| formula | system | functional | remark | result |
|---|---|---|---|---|
| a 5-atom Ni cluster on bare GaN(10-10) | lowest form found, unreacted with the surface | r²SCAN+rVV10 | this method missed its lab check | −E_form per atom of the adsorbed cluster, relative to isolated adatoms (positive = stable) 0.92 eV; energy to remove one atom from the cluster as an isolated adatom 1.29 eV; formation energy per atom relative to the bulk metal 1.14 eV; E_bind per atom, free-atom reference (positive = stable) 3.70 eV; energy cost of dividing into two surface-bound clusters with 3 and 2 atoms 1.04 eV |
| a single Rh adatom at an A step (with a square microfacet), with Ag in every second site of its edge, of Rh(111) | - | r²SCAN+rVV10 | this method missed its lab check on barriers; the adatom is metastable, as it's lower once it enters or rearranges the surface; the program warned about an electronic state; the slab's magnetism may be an artefact; the added element's arrangement is assumed | activation energy for hopping down over the step edge, starting at the upper edge 1.155 eV; energy barrier for an adatom at the upper step edge to descend by exchange with a step-edge atom 0.377 eV |